{"formula": "cluster of 3 Mo atoms on the bare monoclinic HfO2(-111) surface", "case": "before reaction with the surface", "xc": "r2SCAN+rVV10", "remark": "this method missed its lab check; a much lower form may have been missed; the flat form isn't level", "energy of the heaped or upright form less the flat-lying form [eV]": 1.45}
{"formula": "zincblende BN", "case": "H–vacancy complex (H_i–V_B), charge 0, C3v symmetry, local vibrational mode: the only one, mainly a stretch of N-H", "xc": "HSE06 at r2SCAN's lattice", "harmonic frequency [1/cm]": 3337}
{"formula": "self-trapped holes (a peroxide at charge +2) in amorphous Ga-Zn oxide (Ga:Zn = 2:1)", "case": "on atoms within a few Å of an O site at the top of the valence band, originally bonded to Ga at 1.82 Å, Zn at 1.90 Å, Zn at 1.93 Å", "xc": "r2SCAN", "remark": "a learned potential made the glass; not checked against measurements, and a related check on crystals missed; a single hole may be bound too weakly; one site in one model; the holes would rather be in the valence band", "correlation energy U [eV]": 0.05}
{"formula": "a-TiO2 with a surface OH coverage of 4.1 per nm²", "case": "HfCl4 adsorbed on a full inhibitor layer of bis(dimethylamino)dimethylsilane (bound by SiMe2(NMe2)2 + H* → SiC4H12N* + C2H7N; 2.0 per nm²), 1.46 nm² supercell, gas pressure 10 Pa", "xc": "transition-state theory on r2SCAN+rVV10", "remark": "not checked against measurements; one patch of a glass that a learned potential made; with estimated vibrations", "log10 of the fractional coverage of physisorbed or chemisorbed intact molecules in equilibrium with the gas at 250 °C, not counting reactions": -1.4}